Simulation summary

Calculations on FeSbAs (space group Pmn21) with HSEsol yield a theoretical maximum bandgap in the neighbourhood of the Fermi energy of 0.939 eV and a theoretical E_LUMO − E_HOMO of 0.939 eV.